## Y₂Sc₄S₉ (#165)
r2SCAN results
bulk/shear modulus ratio: 2.43
longitudinal wave velocity: 6.34 km s⁻¹
sound velocity vT (shear mode): 3.27 km s⁻¹
Debye velocity: 3.66 km s⁻¹
Debye characteristic temperature: 386 K
κ_min: 0.90 W/m-K

## Y₅Sc₄Ir₄ (#87)
r2SCAN results
volume-normalised absorption cross-section of a small spherical particle in water over 400–700 nm: 15 μm²/μm³
volume-normalised absorption cross-section of a small spherical particle in water over 700–1350 nm: 6.1 μm²/μm³

## Bi₃S₄ (#166)
r²SCAN+rVV10 results
ρλ along the worst axis: 175 ×10⁻¹⁶ Ω m²

## MnGa₄Al (#140)
r2SCAN results
density of electronic states at εF: 0.41 per eV per atom

## C₁₂H₁₂N₂O₃S (#2)
r²SCAN+rVV10 results
CBM effective mass: 19.00 m0

## Ca2MnNpO6 (R-3)
r²SCAN+U results
modulus of the Mn atomic spin moment with SO coupling: 4.05 μB
modulus of the Np atomic spin moment with SO coupling: 1.28 μB
total spin magnetization with SOC: 5.92 μB per formula unit

## YMg4Ag2 (Cmmm)
r2SCAN results
V/N: 22 Å3/atom

## MnHfTaO₆ (#102)
r²SCAN+U results
oxygen 2p occupation number per atom: 5.0
barycentre of the filled part of the O 2p band referenced to the valence band edge Ev: -3.48 eV

## CaCu₉In₂ (#166)
r2SCAN results
ρλ along the worst axis: 18.4 ×10⁻¹⁶ Ω m²

## Rb2CuHCl6 (I4/mmm)
r²SCAN+rVV10 results
distance between the nearest hydrogen and chlorine atoms: 1.56 Å
distance between the nearest copper and chlorine atoms: 2.17 Å
distance between the nearest rubidium and chlorine atoms: 3.46 Å

## CsKVS₃ (#12)
r²SCAN+rVV10 results
me* (16° from a*): 1.6 m0
electron effective mass at 16° from the c axis: 4.2 m0
electron effective mass along the b axis: 6.9 m0

## AgMnV₂O₇ (#5)
r²SCAN+U shifted to the HSE06 gap results
theoretical absorption onset relative to the band gap: 0.02 eV
E_onset (direct absorption, α = 10/μm): 2.18 eV
absorption coefficient at 589 nm from direct transitions: 7.5 per μm
photovoltaic efficiency limit of a 0.5 μm film from direct optical transitions: 23.4 %